Calculated properties

Within DD-PBE0 on HSE06 geometries, C on Si's site next to a vacancy of O in α-quartz SiO2 [P3221] (charge -1, spin 1/2, about C1 symmetry, nucleus: O with 1 C at 1.35 Å and 1 Si at 1.69 Å, 1.35 Å from the atom with the most spin) is found to have an isotropic hyperfine interaction with the oxygen-17 nucleus of -29.4 MHz, an electron–nuclear dipolar coupling constant T for ¹⁷O (A∥ = A_iso + 2T) of -18.1 MHz, a C_Q(¹⁷O) of -9.40 MHz and an atomic spin population (Voronoi partitioning) of 0.091 electrons.
the reaction Al(Me-amd)(CH3)2* → Al(Me-amd)(CH3)* + CH3* on Cu(111) (Me-amd: N,N'-dimethylacetamidinate) was studied in RPBE//rev-vdW-DF2 (remark: the reactant is unbound in this method, so this means little), where its forward activation barrier from the adsorbed reactant equals 0.36 eV.